{"formula": "diffusion of S along the fcc Cu Σ5 (310)[001] symmetric tilt GB", "xc": "r2SCAN", "remark": "this method missed its lab check", "relative energy of substitutional S, referenced to the most stable S state there [eV]": 0.00, "relative stability of the S_Cu–V_Cu pair (energy above the most stable S state there) [eV]": 0.40, "energy of interstitial or interstitialcy S above the most favourable S configuration there [eV]": 0.33}